Computed values

gaseous GaMe(PH3), name: methyl(phosphine)gallium
functional: G0W0@ωB97X-D3(BJ)//ωB97X-D3(BJ)
E_B of occupied level 1 (numbered from the HOMO, degenerate levels grouped): 7.4 eV

gaseous AlHCl2, name: dichlorohydridoaluminium
functional: G0W0@ωB97X-D3(BJ)//ωB97X-D3(BJ)
E_B of occupied level 1 (numbered from the HOMO, degenerate levels grouped): 12.2 eV

gaseous CF3CF=CH2, name: 2,3,3,3-tetrafluoropropene
functional: G0W0@ωB97X-D3(BJ)//ωB97X-D3(BJ)
E_B of occupied level 1 (numbered from the HOMO, degenerate levels grouped): 11.3 eV
E_B of occupied level 2 (numbered from the HOMO, degenerate levels grouped): 14.1 eV
E_B of occupied level 3 (numbered from the HOMO, degenerate levels grouped): 15.4 eV
E_B of occupied level 4 (numbered from the HOMO, degenerate levels grouped): 15.6 eV
E_B of occupied level 5 (numbered from the HOMO, degenerate levels grouped): 16.1 eV
E_B of occupied level 6 (numbered from the HOMO, degenerate levels grouped): 16.3 eV

gaseous RhCl, name: rhodium monochloride
functional: G0W0@ωB97X-D3(BJ)//ωB97X-D3(BJ)
remark: not checked against measurements
E_B of occupied level 1 (numbered from the HOMO, degenerate levels grouped): 9.0 eV
E_B of occupied level 2 (numbered from the HOMO, degenerate levels grouped): 9.5 eV
E_B of occupied level 3 (numbered from the HOMO, degenerate levels grouped): 9.8 eV
E_B of occupied level 4 (numbered from the HOMO, degenerate levels grouped): 10.0 eV
E_B of occupied level 5 (numbered from the HOMO, degenerate levels grouped): 11.0 eV
E_B of occupied level 6 (numbered from the HOMO, degenerate levels grouped): 11.1 eV

gaseous TaCl3I, name: trichloroiodotantalum
functional: G0W0@ωB97X-D3(BJ)//ωB97X-D3(BJ)
remark: not checked against measurements
E_B of occupied level 1 (numbered from the HOMO, degenerate levels grouped): 7.3 eV
E_B of occupied level 2 (numbered from the HOMO, degenerate levels grouped): 10.4 eV
E_B of occupied level 3 (numbered from the HOMO, degenerate levels grouped): 10.7 eV
E_B of occupied level 4 (numbered from the HOMO, degenerate levels grouped): 11.8 eV
E_B of occupied level 5 (numbered from the HOMO, degenerate levels grouped): 12.0 eV
E_B of occupied level 6 (numbered from the HOMO, degenerate levels grouped): 12.5 eV

gaseous ZrCl3(NEtMe), name: trichloro(ethylmethylamido)zirconium
functional: G0W0@ωB97X-D3(BJ)//ωB97X-D3(BJ)
remark: not checked against measurements
E_B of occupied level 1 (numbered from the HOMO, degenerate levels grouped): 9.5 eV
E_B of occupied level 2 (numbered from the HOMO, degenerate levels grouped): 11.5 eV
E_B of occupied level 3 (numbered from the HOMO, degenerate levels grouped): 11.5 eV
E_B of occupied level 4 (numbered from the HOMO, degenerate levels grouped): 11.8 eV
E_B of occupied level 5 (numbered from the HOMO, degenerate levels grouped): 11.9 eV
E_B of occupied level 6 (numbered from the HOMO, degenerate levels grouped): 12.3 eV

gaseous SbH2(NMe2), name: (dimethylamido)dihydridoantimony
functional: G0W0@ωB97X-D3(BJ)//ωB97X-D3(BJ)
E_B of occupied level 1 (numbered from the HOMO, degenerate levels grouped): 8.6 eV

gaseous GaBr2, name: gallium dibromide
functional: G0W0@ωB97X-D3(BJ)//ωB97X-D3(BJ)
remark: not checked against measurements
E_B of occupied level 1 (numbered from the HOMO, degenerate levels grouped): 8.9 eV
E_B of occupied level 2 (numbered from the HOMO, degenerate levels grouped): 10.9 eV
E_B of occupied level 3 (numbered from the HOMO, degenerate levels grouped): 11.0 eV
E_B of occupied level 4 (numbered from the HOMO, degenerate levels grouped): 11.4 eV
E_B of occupied level 5 (numbered from the HOMO, degenerate levels grouped): 11.6 eV
E_B of occupied level 6 (numbered from the HOMO, degenerate levels grouped): 11.9 eV

gaseous tBu, name: tert-butyl radical
functional: G0W0@ωB97X-D3(BJ)//ωB97X-D3(BJ)
remark: not checked against measurements
E_B of occupied level 1 (numbered from the HOMO, degenerate levels grouped): 7.4 eV
E_B of occupied level 2 (numbered from the HOMO, degenerate levels grouped): 12.3 eV
E_B of occupied level 3 (numbered from the HOMO, degenerate levels grouped): 13.3 eV
E_B of occupied level 4 (numbered from the HOMO, degenerate levels grouped): 13.6 eV
E_B of occupied level 5 (numbered from the HOMO, degenerate levels grouped): 13.8 eV
E_B of occupied level 6 (numbered from the HOMO, degenerate levels grouped): 14.8 eV

gaseous Zn(OtBu)2, name: bis(tert-butoxo)zinc
functional: G0W0@ωB97X-D3(BJ)//ωB97X-D3(BJ)
E_B of occupied level 1 (numbered from the HOMO, degenerate levels grouped): 9.7 eV

gaseous CH2=C=O, name: ketene
functional: G0W0@ωB97X-D3(BJ)//ωB97X-D3(BJ)
E_B of occupied level 1 (numbered from the HOMO, degenerate levels grouped): 9.8 eV
E_B of occupied level 2 (numbered from the HOMO, degenerate levels grouped): 14.6 eV
E_B of occupied level 3 (numbered from the HOMO, degenerate levels grouped): 15.9 eV
E_B of occupied level 4 (numbered from the HOMO, degenerate levels grouped): 16.9 eV
E_B of occupied level 5 (numbered from the HOMO, degenerate levels grouped): 17.0 eV
E_B of occupied level 6 (numbered from the HOMO, degenerate levels grouped): 18.5 eV

gaseous OsOF, name: fluorooxoosmium
functional: G0W0@ωB97X-D3(BJ)//ωB97X-D3(BJ)
remark: not checked against measurements
E_B of occupied level 1 (numbered from the HOMO, degenerate levels grouped): 9.3 eV
E_B of occupied level 2 (numbered from the HOMO, degenerate levels grouped): 9.7 eV
E_B of occupied level 3 (numbered from the HOMO, degenerate levels grouped): 10.0 eV
E_B of occupied level 4 (numbered from the HOMO, degenerate levels grouped): 14.3 eV
E_B of occupied level 5 (numbered from the HOMO, degenerate levels grouped): 14.4 eV
E_B of occupied level 6 (numbered from the HOMO, degenerate levels grouped): 16.1 eV

gaseous LaMe2, name: dimethyllanthanum
functional: G0W0@ωB97X-D3(BJ)//ωB97X-D3(BJ)
remark: not checked against measurements
E_B of occupied level 1 (numbered from the HOMO, degenerate levels grouped): 5.4 eV
E_B of occupied level 2 (numbered from the HOMO, degenerate levels grouped): 8.5 eV
E_B of occupied level 3 (numbered from the HOMO, degenerate levels grouped): 12.9 eV
E_B of occupied level 4 (numbered from the HOMO, degenerate levels grouped): 20.5 eV
E_B of occupied level 5 (numbered from the HOMO, degenerate levels grouped): 25.4 eV

gaseous Si(allyl)Me3, name: (allyl)trimethylsilane
functional: G0W0@ωB97X-D3(BJ)//ωB97X-D3(BJ)
E_B of occupied level 1 (numbered from the HOMO, degenerate levels grouped): 9.1 eV
E_B of occupied level 2 (numbered from the HOMO, degenerate levels grouped): 10.9 eV
E_B of occupied level 3 (numbered from the HOMO, degenerate levels grouped): 11.4 eV
E_B of occupied level 4 (numbered from the HOMO, degenerate levels grouped): 12.5 eV
E_B of occupied level 5 (numbered from the HOMO, degenerate levels grouped): 13.2 eV
E_B of occupied level 6 (numbered from the HOMO, degenerate levels grouped): 13.6 eV

gaseous RuH(CO)2, name: dicarbonylhydridoruthenium
functional: G0W0@ωB97X-D3(BJ)//ωB97X-D3(BJ)
remark: not checked against measurements
E_B of occupied level 1 (numbered from the HOMO, degenerate levels grouped): 8.0 eV
E_B of occupied level 2 (numbered from the HOMO, degenerate levels grouped): 8.5 eV
E_B of occupied level 3 (numbered from the HOMO, degenerate levels grouped): 8.5 eV
E_B of occupied level 4 (numbered from the HOMO, degenerate levels grouped): 8.7 eV
E_B of occupied level 5 (numbered from the HOMO, degenerate levels grouped): 9.1 eV
E_B of occupied level 6 (numbered from the HOMO, degenerate levels grouped): 11.4 eV

gaseous YF2, name: yttrium difluoride
functional: G0W0@ωB97X-D3(BJ)//ωB97X-D3(BJ)
remark: not checked against measurements
E_B of occupied level 1 (numbered from the HOMO, degenerate levels grouped): 6.6 eV
E_B of occupied level 2 (numbered from the HOMO, degenerate levels grouped): 13.9 eV
E_B of occupied level 3 (numbered from the HOMO, degenerate levels grouped): 14.1 eV
E_B of occupied level 4 (numbered from the HOMO, degenerate levels grouped): 14.6 eV
E_B of occupied level 5 (numbered from the HOMO, degenerate levels grouped): 31.8 eV
E_B of occupied level 6 (numbered from the HOMO, degenerate levels grouped): 32.8 eV